Calculated properties

Formula & Space group & Case & Theory & Remark & Formation enthalpy [eV/atom] \\
\hline
Ag$_3$CrF$_7$ & Cm & - & r2SCAN meta-GGA & doubtful: it includes the strain energy of another functional's geometry & -1.9 \\
Ga$_3$SiCP$_2$N & Pm & - & MACE-MPA-0 (machine-learned potential) & - & -0.1 \\
AgCo$_4$MnSe$_8$ & F$\bar{4}$3m & - & DFT (PBEsol) & - & -0.3 \\
V$_6$MnCo & Cmmm & Cmmm order & HSE06 hybrid DFT & doubtful: it includes the strain energy of another functional's geometry & 0.1 \\
Cu$_2$PbAs$_2$ & I$\bar{4}$2d & - & PET-OMAD-S (machine-learned potential) & - & 0.3 \\
CeIrCoSi$_2$ & I$\bar{4}$m2 & - & SCAN & doubtful: it includes the strain energy of another functional's geometry & -0.9 \\
Pb$_2$Ta$_2$O$_7$ & C2/m & - & r2SCAN meta-GGA & - & -2.4 \\
TlAuSe & P4/nmm & - & TPSS & doubtful: it includes the strain energy of another functional's geometry & -0.1 \\
Cu$_4$Ga$_4$Se$_7$Te & P3m1 & - & rev-vdW-DF2 & - & -0.2 \\
TiRu$_7$ & Fm$\bar{3}$m & - & DFT (PBEsol) & - & -0.1 \\
Zr5S8 & R-3m & - & WC & doubtful: it includes the strain energy of another functional's geometry & -1.8 \\
Cu2InSn & Pmmn & started as Pmmn & r2SCAN+SOC & doubtful: it includes the strain energy of another functional's geometry & 0.0 \\